Q: What does r2SCAN on r2SCAN+rVV10 geometries give for a free-standing (101) film of 6 cation layers cut from tetragonal (P42/nmc) ZrO2 (indexed on a 3.6 × 3.6 × 5.2 Å cell, bare, doped with 1 Al for Zr and 1 interstitial H per 45 Å² cell, dopants in the outermost cation layer) (remark: the same calculation in r2SCAN+rVV10 missed its lab check; the doped film is only metastable with the dopants in the middle)?
A: The segregation energy from the film's middle (negative if favorable) is -1.592 eV per Al.

Task: estimate the PBEsol on r2SCAN+rVV10 geometries result for an isolated slab with 6 metal-atom layers built from bulk P21/c HfO2 in the (-111) orientation (2×1 cell, bare, doped with 2 Al for Hf and 1 O vacancy per 87 Å² cell, dopants in the second cation layer) (remark: the same calculation in r2SCAN+rVV10 missed its lab check).
Answer: segregation energy from the film's middle (negative if favorable) -0.195 eV per Al